Calculations on ZnZrCl6 (P-31c) with G0W0@r2SCAN yield a theoretical G₀W₀ QP energy gap taken as input to the ionization rates of 5.79 eV, a fast impact ionisation onset E_onset for holes (G₀W₀) of 13.6 eV and a G_0W_0 lifetime τe at E − E_CBM = 15 eV of 1.33 fs.